Formula	Symmetry	Functional	Remark	Magnetic moment per atom [μ_B/atom]
vanadium(II) sulfide	Imm2, no. 44	r2SCAN meta-GGA	-	1.50
Lu2UO6	P4_2/mnm, no. 136	r2SCAN meta-GGA	-	0.00
In3AsSe3	Cm	HSEsol	-	0.00
Al31Sn16SbTe16	P2	HSEsol	-	0.00
Li4CdTe3	C222_1, no. 20	r²SCAN+rVV10	-	0.00
CuAuTe3	P3m1, no. 156	r²SCAN+rVV10	-	0.00
LaFe7O12	Im-3	r²SCAN+U	-	0.00
Ba7Ir2O14	P1	r2SCAN meta-GGA	-	0.00
Ta7WSi16	P3_121, no. 152	GGA-PBEsol	-	0.00
Sr4HfIr2TaO12	R-3, no. 148	r2SCAN meta-GGA	-	0.05
Co5Al4Ge2	P-3m1	r2SCAN meta-GGA	the magnetic order is undecided	0.00
GeSiTe2	R3m	r2SCAN meta-GGA	-	0.00